Calculated properties

Crystal; Case; Theory; Remark; Result
hydroxylated α-Al2O3(1-102), with 4.1 terminal OH and 4.1 bridging OH per nm²; "C atom (in C2H5S; bonded to 2 H, C and S) of reacted EtSH (split into C2H5S (on Al) and H (on O)), coverage 0.82 per nm²"; r²SCAN+rVV10; other products may be lower; "carbon–hydrogen bond length 1.09 Å; C–C bond length 1.52 Å; carbon–sulfur bond length 1.84 Å; height z (z = 0 at the top heavy atom of the adsorbate-free surface) 1.6 Å"
pristine AlN(10-10); "C atom (bonded to H, 2 C and N; one of 2 alike) of intact adsorbed SiH3(NiPr2), areal coverage of 1.08 per square nanometer"; HSE06 ΔSCF on r²SCAN+rVV10 geometries; "its lab check passed, but had no case like this; at best metastable, as a reacted form is lower"; C 1s binding energy (referenced to the vacuum level of the adsorbate-free surface, calibrated to one measured line) 291.47 eV
the reaction N2H4* → 2 NH2* on Ru(10-15) precovered with 5.9 C2H5 per nm²; 1.35 nm² cell; rev-vdW-DF2; "this method missed its lab check on clean surfaces' barriers; the layer has a lower arrangement that the search missed; the layer rearranges into a higher form than its reference, and a lower one may exist; the search may have missed a lower arrangement of the layer"; "E_a from the adsorbed reactant 0.69 eV; transition-state energy relative to the separately adsorbed products 2.92 eV; E_TS(covered) − E_TS(clean), both relative to the gas phase 1.43 eV"
a-In–Ga–Zn–O with cation ratio In:Ga:Zn = 1:3:2; O atom (neighbours Ga at 1.80 Å (which has 4 O), Zn at 1.94 Å (4 O), Zn at 1.98 Å (4 O)), sample 8, generated by quenching, no defect introduced; r²SCAN ΔSCF; "not checked against measurements; a learned potential made the glass"; E_B(O 1s) − ⟨E_B(O 1s, defect-free film)⟩ -0.26 eV
the reaction Mo((CH3)3CN)2(N(CH3)2)2* → Mo((CH3)3CN)(N(CH3)2)2* + (CH3)3CN* on Si-terminated tetragonal MoSi2(112) precovered with 2.4 N(CH3)2 per nm²; 1.65 nm² cell; rev-vdW-DF2; "the surface itself rearranges; the layer rearranges into a higher form than its reference, and a lower one may exist"; "d(Mo–N) at the transition state for the bond being cleaved 3.48 Å; magnitude of the TS imaginary frequency with the slab atoms held fixed 130 cm^-1; q_Bader(ads) at the TS -1.85 e; zero-point vibrational energy correction to the forward reaction barrier -0.02 eV"
amorphous In-Zn oxide (In:Zn = 1:5); "Zn atom (bonded to 3 O; to 4 O without the defect; 2.25 Å from the defect) at an O vacancy (charge +2; the missing O was bonded to 4 Zn; nearest metals Zn at 2.0 Å, Zn at 2.1 Å, Zn at 2.3 Å, Zn at 2.5 Å and Zn at 3.3 Å)"; HSE06 on r²SCAN geometries; "such values missed their lab check; a learned potential made the glass; includes a lasting rearrangement of the glass"; C_Q (e²qQ/h) of ⁶⁷Zn 49.6 MHz
fluorinated monoclinic HfO2(001) with 7.6 bridging F per nm², then modified by replacing O with 2 F at 0.9 per nm²; recoil ejection of HfF3 from the surface, HfF3 (bridging ligands included) given a 23.94 eV kick normal to and out of the surface, 4 Hf-O and 3 F-Hf bonds to the surface, Hf lying 2.30 Å below the top atom, 1.06 nm² lateral cell, 0 K, one MD run, desorbing fragment = kicked atoms with retained ligands, minus any fragments that broke loose; r²SCAN molecular dynamics; may be off, as the trajectory didn't conserve energy well; "height gained by the departing fragment at t = 13.29 fs 0.57 Å; height gained by the departing fragment at t = 26.16 fs 1.07 Å; height gained by the departing fragment at t = 39.89 fs 1.55 Å; height gained by the departing fragment at t = 54.9 fs 2.03 Å; height gained by the departing fragment at t = 72.59 fs 2.54 Å; height gained by the departing fragment at t = 90.39 fs 3.01 Å"
bcc Mo(110) / Mo-terminated A15 Mo3Al(001) junction; bottom → top, 14:4 surface cells, ε_max = 2.3%, close-packed rows ∥; DFT (r2SCAN); "an idealized interface; the two crystals' first layers interlock; a lower structure may exist"; interlayer distance, lower Mo to upper Mo3Al 0.45 Å